ZrO<sub>2</sub>(001) (monoclinic, clean surface), etch step CH3F(g) → CH3 (on 1 O) + F (on 2 Zr) (CH3F breaking its C-F bond), in-plane cell area of 1.07 nm²
functional: HSE06-D3(BJ)//r2SCAN+rVV10
remark: not checked against measurements; the surface is metastable, as it has a lower form
activation barrier (from the adsorbed state): 1.47 eV
transition-state energy (relative to the separated reactants): 0.71 eV
reverse barrier: 3.39 eV

α-cristobalite SiO<sub>2</sub>(101) surface with 4.9 single silanol groups/nm², reaction Ta-O-H* + LaCp3 → Ta-O-La(C5H5)2* + CpH (next cycle's ligand exchange; following O-H* + TaCl5 → O-TaCl4* + HCl and then O-TaCl4* + H2O → O-TaCl3(OH)* + HCl and then O-TaCl3(OH)* + H2O → O-TaCl2(OH)2* + HCl and then O-TaCl2(OH)2* + H2O → O-TaCl(OH)3* + HCl and then O-TaCl(OH)3* + H2O → O-Ta(OH)4* + HCl; the grafted Ta is bonded to one O and one OH of the surface), simulation cell of area 1.63 nm²
functional: r2SCAN+rVV10
remark: this method missed its lab check on barriers
activation barrier (from the adsorbed state): 0.33 eV
transition-state energy (relative to the separated reactants): -1.30 eV
reverse barrier (from the adsorbed products): 0.36 eV
overall barrier (largest rise from any state to a later one, desorption included): 0.79 eV

hydrogen-covered InN(0001), reaction NH3(g) + H* → NH2* + H2(g) (exchange with a surface group; the molecule's H atom bonds to the surface group's H atom, and the rest of the molecule stays on the surface) at a surface In atom, θ(H) = 3/4, in-plane cell area 1.30 nm²
functional: ωB97M-V//r2SCAN+rVV10
remark: not checked against measurements; a higher saddle may lie on the way; the barrier may be largely the molecule's release from another site; the saddle covers only a later part of the step; the saddle may be that of another motion
activation barrier (from the adsorbed state): 1.49 eV
transition-state energy (relative to the separated reactants): -0.21 eV

(0001) face of β-Si<sub>3</sub>N<sub>4</sub> bearing 6.0 NH<sub>2</sub> and 6.0 NH per 100 Å², reaction Ga-N-H* + TaCl5 → Ga-N-TaCl4* + HCl (next cycle's ligand exchange; following N-H* + GaMe3 → N-GaMe2* + CH4 and then N-GaMe2* + NH3 → N-GaMe(NH2)* + CH4 and then N-GaMe(NH2)* + NH3 → N-Ga(NH2)2* + CH4; the grafted Ga is bonded to one N and one NH2 of the surface), simulation cell of area 1.50 nm²
functional: RPBE//r2SCAN+rVV10
remark: r2SCAN+rVV10 missed its lab check on barriers
activation barrier (largest rise from a minimum to a saddle): 0.55 eV
transition-state energy (relative to the separated reactants): -0.39 eV
reverse barrier (from an intermediate): 0.48 eV
overall barrier (largest rise from any state to a later one, desorption included): 0.55 eV

Ge(111) with one H on each top Ge atom, etch step (*Ge)GeCl3 + H(g) → *Ge• + GeHCl3(g) (H• breaking the last Ge-Ge back bond), cell area 1.25 nm²
functional: r2SCAN+rVV10
remark: this method missed its lab check on barriers; its electronic state is in doubt; semilocal DFT tends to lower or remove radicals' barriers
activation barrier (from the adsorbed state): 0.27 eV
transition-state energy (relative to the separated reactants): 0.22 eV
reverse barrier (from an intermediate): 1.13 eV
overall barrier (largest rise from any state to a later one, desorption included): 0.32 eV

Si(100)-(2×1), with one Cl on each dimer atom, etch step (*Si)2(*SiCl)SnCl + Cl2(g) → (*Si)2SnCl2 + *SiCl2 (Cl2 breaking the Sn-Si dimer bond; Sn in place of the reacting Si atom), 1.18 nm² cell
functional: RPBE//r2SCAN+rVV10
remark: r2SCAN+rVV10 missed its lab check on barriers; a lower path may exist; a spin crossing wasn't calculated; a state is metallic, and so sensitive to the k-mesh; its electronic state is in doubt
activation barrier (from the adsorbed state): 1.60 eV
transition-state energy (relative to the separated reactants): 1.74 eV
overall barrier (largest rise from any state to a later one): 1.74 eV

rutile GeO<sub>2</sub>(110) fluorinated to 5.6 terminal F and 5.6 bridging F per nm², etch step *GeF + HCl(g) → *GeF-Cl + H (on 1 O) (HCl splitting its H-Cl bond), in-plane cell area of 1.07 nm²
functional: r2SCAN+rVV10
remark: not checked against measurements; other bonds change too; sensitive to the slab's thickness
activation barrier (from the adsorbed state): 2.62 eV
transition-state energy (relative to the separated reactants): 2.35 eV
reverse barrier: 0.81 eV

a-InGaZnO<sub>4</sub> at a surface coverage of 6.9 OH/nm², reaction O-H* + GaEt3 → O-GaEt2* + C2H6 (first ligand exchange), simulation cell of area 1.16 nm²
functional: rev-vdW-DF2//r2SCAN+rVV10
remark: r2SCAN+rVV10 missed its lab check on barriers; one patch of a glass that a learned potential made
activation barrier (from the adsorbed state): 0.49 eV
transition-state energy (relative to the separated reactants): -0.79 eV
reverse barrier (from the adsorbed products): 1.58 eV
overall barrier (largest rise from any state to a later one, desorption included): 0.49 eV